Simulation summary

compound  symmetry  system  method  remark  result
WC-type NbN  -  molybdenum substitutional on niobium, sublattice concentration 1/18  PBEsol+DMFT  -  largest lasting moment of a d shell in the paramagnet 0.067 μB; largest instantaneous moment of a d shell 1.641 μB
Ca3Ga2Ge2(0 1 0) surface  Immm  11.1 Å thick  r2SCAN+SOC  doubtful: it includes the strain energy of another functional's geometry  surface energy 1.07 J/m²